DFT results

With HSE06, we obtain for Li10SiP2Se12 (P4_2mc) (+1% [100] uniaxial strain, lateral dimensions fixed) a CBM effective mass of 0.47 m_0. With Stillinger-Weber (force field), we obtain for ordered Cd0.5Hg0.5S0.25Se0.5Te0.25 (Amm2) (remark: without LO-TO splitting) a maximum zone-center phonon frequency (no LO-TO splitting) of 333 cm-1. With r2SCAN, we obtain for ordered Hg0.75Zn0.25Se0.75Te0.25 (Pm) a volume per atom of 29.2 Å3/atom. With PET-OMat-S (machine-learned potential), we obtain for Pb2S3 (P2_1/c) (at 1 gigapascals) a volume per atom of 25.9 Å3/atom. With PBEsol, we obtain for NaCaLuF6 (P3) a calculated E_gap of 7.14 eV. With PBEsol+SOC, we obtain for RbIn2TiCl6 (R3) (ε_biax = +1.5% in the (0001) plane) a DOS near EF (about ±0.2 eV) of 0.685 states/eV per atom, a largest atomic spin magnetic moment of 0.869 Bohr magnetons and a max. abs. orbital moment on a single atom of 0.054 Bohr magnetons. Calculations on TiCo2PtAl2 (Amm2) with LDA yield a total magnetic moment per atom of 0.10 μ_B/atom. With TM, we obtain for Co4Sn (R-3m) (remark: doubtful: it includes the strain energy of another functional's geometry) a ΔHf of 0.40 eV per atom. Calculations on krypton (Im-3m) with HSE06+D3 yield a calculated E_gap of 8.64 eV. Experimentally, Kr (solid) has a band gap of 11.6 eV (ionization to conduction band bottom). Calculations on CuCdZn2O4 (P3m1) with r2SCAN yield a ρ of 6.020 g cm⁻³, a nearest-neighbor distance averaged over all atoms of 1.987 Å, a unit cell dimension a of 3.266 Å, a c-axis length of 11.07 Å and a mean distance d_avg of the 4 nearest atoms from the Cu site of 1.984 Å. Calculations on ordered LiGa1.5Al0.5In (Immm) with PBEsol yield a DOS near EF (about ±0.2 eV) of 0.359 states/eV per atom. With rVV10, we obtain for Sn3Br8 (P2_1/c) a volume per atom of 32.2 Å3/atom. With PBEsol, we obtain for FeTlAl (I4mm) (constrained to the FeGeAl lattice) a calculated E_gap of 0.00 eV. Calculations on Mn3FeAl4 (P4/mmm) (-1.5% [001] uniaxial strain) with r2SCAN yield a DOS near EF (about ±0.2 eV) of 0.606 states/eV per atom, a spin polarization near the Fermi level of -28.53 % and a largest atomic spin magnetic moment of 2.573 Bohr magnetons. Calculations on Mg2CrN3 (C2/c) with HSE06 yield a total magnetic moment per atom of 0.17 μ_B/atom. Calculations on MnCo3Pd (Imm2) (ε_biax = -3.6% in the (010) plane) with PBEsol (remark: doubtful) yield a volume per atom of 10.9 Å3/atom. Calculations on Mg5HgS4Te2 (P3m1) with CAM-B3LYP yield a calculated E_gap of 3.98 eV. With r2SCAN, we obtain for HgSn2Se3 (I4/mmm) a reflectance at 589 nm of 54.95 %, a n(589 nm) of 3.685, an optical constant k at λ = 589 nm of 3.282, a n(193 nm) of 1.085 and an optical constant k at λ = 193 nm of 1.576. Calculations on NiNb2S4Se2 (C2/m) (shear strain of +2.4% between the [001] and [010] directions) with HISS yield a calculated E_gap of 0.00 eV. With B3PW91, we obtain for hexagonal lanthanum oxysulphide (ε_biax = +1.5% in the (0001) plane) a calculated smallest direct gap of 5.003 eV. With MACE-MPA-0 (machine-learned potential), we obtain for ZrRh5 (Cmmm) a GH of 111.4 GPa, a Hill-averaged Young's modulus of 286.8 GPa, a VRH Poisson's ratio of 0.287, a polycrystalline longitudinal sound velocity of 5.797 km/s, a polycrystalline transverse sound velocity of 3.169 km/s and a Debye characteristic temperature from elastic data of 425.6 K. Calculations on PuNi3 (Pm-3m) with r2SCAN+SOC yield a max. abs. orbital moment on a single atom of 2.109 Bohr magnetons. With SevenNet-l3i5 (machine-learned potential), we obtain for Ni5Si (C2/m) a volume per atom of 10.7 Å3/atom. Calculations on Co7Ni5 (Pmm2) with HSE06 (remark: doubtful: the cell isn't fully relaxed) yield a calculated E_gap of 0.00 eV.